Computed values

| formula | system | method | result |
|---|---|---|---|
| elementary step HCOOH* + Cl* → HCOO* + HCl* on Mo(321) | - | rev-vdW-DF2 | O-H bond length in the transition state (breaking bond) 1.33 Å; forming H-Cl bond distance at the TS 1.48 Å; magnitude of the imaginary frequency at the transition state in the rigid-slab approximation 394 cm^-1; Q_ads^TS (Bader, net) -0.78 e; E_ZPE(TS) − E_ZPE(IS) -0.14 eV |
| CH₃OH* dissociation to CH₃O* + H* at the (211) surface of iridium | - | rev-vdW-DF2 | O-H bond length in the transition state (breaking bond) 1.39 Å; magnitude of the imaginary frequency at the transition state in the rigid-slab approximation 1105 cm^-1; Q_ads^TS (Bader, net) -0.14 e; E_ZPE(TS) − E_ZPE(IS) -0.20 eV |
| the reaction CH2C(CH)OH* → CH2C(CH)O* + H* on Ru(10-11) | - | rev-vdW-DF2 | O-H bond length in the transition state (breaking bond) 1.36 Å; magnitude of the imaginary frequency at the transition state in the rigid-slab approximation 1238 cm^-1; Q_ads^TS (Bader, net) -0.65 e; E_ZPE(TS) − E_ZPE(IS) -0.16 eV |
| CH₃CH₂OH* → CH₃CH₂O* + H* on Rh(111) precovered with 6.0 Cl/nm² | slab cell with a surface area of 1.01 nm² | rev-vdW-DF2 | O-H bond length in the transition state (breaking bond) 1.53 Å; magnitude of the imaginary frequency at the transition state in the rigid-slab approximation 888 cm^-1; Q_ads^TS (Bader, net) -0.22 e; E_ZPE(TS) − E_ZPE(IS) -0.23 eV |